Simulation summary

When an O atom (bonded to 3 Ga; 3.06 Å from the defect) at an O vacancy (charge +2; the missing O was bonded to 3 Ga; nearest metals Ga at 1.9 Å, Ga at 2.2 Å, Ga at 2.8 Å, Ga at 3.0 Å and Ga at 3.3 Å) in amorphous In-Ga oxide (In:Ga = 1:5) is calculated with r²SCAN (remark: not checked against measurements; a learned potential made the glass; includes a lasting rearrangement of the glass; without the cell's charged background, about 0.2 eV higher per unit of positive charge; with the core hole its sign may differ), the initial-state O 1s binding-energy shift (relative to its element's mean in the defect-free film) is 0.52 eV and the initial-state O 1s binding-energy shift (relative to the same atom without the defect) is 0.60 eV. We ran r²SCAN on an O atom (bonded to 1 In and 3 Zn; 2.59 Å from the defect) at interstitial H (charge -1; as a hydroxyl; nearest metals Zn at 2.4 Å, In at 2.4 Å, Zn at 2.4 Å, In at 2.5 Å and Zn at 2.9 Å) in amorphous 5:1:6 indium-gallium-zinc oxide (remark: not checked against measurements; a learned potential made the glass; the structure isn't a minimum in HSE06; it may ionize in a larger cell; metals trap two of the electrons, and in HSE06 such forms are almost never as stable as charge +1; without the cell's charged background, about 0.2 eV higher per unit of positive charge; with the core hole its sign may differ) and found that its initial-state O 1s binding-energy shift (relative to its element's mean in the defect-free film) is -0.10 eV and its initial-state O 1s binding-energy shift (relative to the same atom without the defect) is 0.03 eV.